We ran GGA-PBEsol on Re6MnB3 (P63mc) and found that its formation energy is -0.3 eV/atom.
We ran r2SCAN+rVV10 on CBi (C2/m) and found that its formation energy is 0.0 eV/atom.
When Ti2NbMo (Immm) is calculated with r²SCAN, the formation energy is -0.1 eV/atom.
When SnNb2F12 (P-3) (spin polarisation off) is calculated with r2SCAN+rVV10, the formation energy is -3.2 eV/atom.
When MgMoCo (Imma) is calculated with r²SCAN, the formation energy is 0.3 eV/atom.
We ran r²SCAN on Bi2PdHfO6 (P21/c) and found that its formation energy is -1.9 eV/atom.
When Rh2WO7 (Pmm2) is calculated with r2SCAN+rVV10, the formation energy is -1.3 eV/atom.
We ran HSE on Cs4Ag2TaVS8 (F222) and found that its formation energy is -1.2 eV/atom.
When Cu3NiO6 (P1) is calculated with r2SCAN+U, the formation energy is -0.7 eV/atom.
When Mg2Sc2O5 (Cm) is calculated with r²SCAN, the formation energy is -3.4 eV/atom.
We ran r²SCAN on Y3MoN5 (Pbcm) and found that its formation energy is -1.4 eV/atom.
We ran r²SCAN on La2Co3Ni7 (P6/mmm) and found that its formation energy is -0.1 eV/atom.